Calculated properties

When ordered Ga0.75Al0.25As in No. 6 ((001)-plane biaxial strain: +2%) is calculated with PET-OMAD-S (machine-learned potential), the volume per atom is 23.5 Å^3/atom.